Calculated properties

Ba-doped polar orthorhombic ZrO2 (Pca2₁) with Ba on 6.25% of cation sites and charge-compensating vacancies on 3.12% of O sites, Zr30Ba2O62 SQS supercell, one configuration, matched to the polar phase's (001) plane at +2% biaxial strain, own lowest-energy orientation
functional: r2SCAN
remark: not checked against measurements
calculated band gap Eg (counting any defect levels): 4.18 eV

C vacancy near the SiO2/4H-SiC interface on the polar faces (model 3), 4H-SiC(0001)/SiO2, Si face, interface 1, 1.2 Å inside the SiC, site coordination 4 Si
functional: HSE06
remark: one site in one model
net magnetic moment (spin only) in charge state -1: 1 Bohr magnetons
d_min(Si–Si) across the vacancy, q = -1: 2.55 Å
Hirshfeld spin moment of the Si atom carrying the most spin, charge state -1: 0.27 Bohr magnetons

ZrSi2 in Cmcm, C49 structure, axes c < a < b, in tension along [001], other stresses relaxed
functional: RPBE
Cauchy stress at 1% tensile strain: 2.24 GPa
Cauchy stress at 2.5% tensile strain: 5.45 GPa
Cauchy stress at 5% tensile strain: 10.1 GPa
Cauchy stress at 7.5% tensile strain: 13.4 GPa

the gas-phase ligand exchange Ti(CH3)2Cp2 + AlCl3 → Ti(CH3)2CpCl + AlCpCl2
functional: ωB97X-D3(BJ)
length of the reacting Ti–C bond in the first reactant: 2.36 Å
Mayer bond order of the reacting Ti-C bond in the first reactant: 1.91
atomic charge of Ti in the first reactant from Hirshfeld population analysis: 0.34 e
bond distance d(Al–Cl) (reactant 2, reacting bond): 2.07 Å
BO_Mayer(Al–Cl) of the reacting bond in reactant 2: 1.27
net atomic charge of Al in the second reactant from Hirshfeld analysis: 0.54 e

Si vacancy on Ni/Si-terminated δ-Ni2Si(011), unreconstructed, termination with the lowest surface energy
functional: PBEsol
remark: the same calculation in r2SCAN missed its lab check on pure metals' adatoms; a lower path may exist; a lower form of the defect may exist; may depend on the cell's size; this ideal face wouldn't be stable in equilibrium
migration barrier parallel to [100]: 0.94 eV
Arrhenius activation energy for diffusion (formation + migration) in direction [100], stoichiometric material at 300 °C: 1.16 eV
Em⊥, migration barrier perpendicular to the [100] direction: 0.99 eV
Ea of diffusion ⊥ [100], formation energy included, stoichiometric crystal at 300 °C: 1.21 eV

GaSb in F-43m, in biaxial tension in (110), equal strains in the plane, free along its normal
functional: r2SCAN
εzz at εxx = εyy = 0.8%: -0.4 %
εzz at εxx = εyy = 2%: -0.9 %
εzz at εxx = εyy = 4%: -1.7 %
εzz at εxx = εyy = 6%: -2.3 %
εzz at εxx = εyy = 8%: -2.9 %
εzz at εxx = εyy = 10%: -3.4 %

amorphous In-Zn mixed oxide with a molar In-to-Zn ratio of 2:1, In atom (bonded to 6 O; 2.87 Å from the defect) at interstitial H (charge -1; as a hydroxyl; nearest metals Zn at 2.5 Å, In at 2.5 Å, Zn at 2.5 Å, In at 2.9 Å and Zn at 3.1 Å)
functional: LAK on r2SCAN geometries
remark: such values missed their lab check, which had only other elements; a learned potential made the glass; it may ionize in a larger cell; metals trap two of the electrons, and in HSE06 such forms are almost never as stable as charge +1
¹¹⁵In C_Q: -217 MHz

(0001) face of beta-Si3N4 carrying 6.0 NH2 sites and 6.0 NH sites per nm², band of the antisymmetric Si-N stretch of N bonded to Hf and two Si (one mode per cell) at the reacting site after the step N-HfCl3* + N2H4 → N-HfCl2(NHNH2)* + HCl (earlier: HfCl4 binds at N-H and loses Cl as HCl), 1.5 nm² surface cell
functional: r2SCAN+rVV10
remark: the product may have lower forms
mean length of the bonds involved in the stretch: 1.699 Å
longitudinal interatomic force constant (Cartesian IFC) of the bond: 19.9 eV/Å²
relative weight of the specified vibration in the band: 66 %